* Co at the Σ13 (431)[-111] symmetric tilt grain boundary in fcc Cu, 1.02 solute atoms per nm²: PBEsol (remark: the same calculation in r2SCAN missed its lab check; the functionals disagree on the sign) segregation energy from its most stable site in bulk Cu (negative if bound) (most stable site) 0.14 eV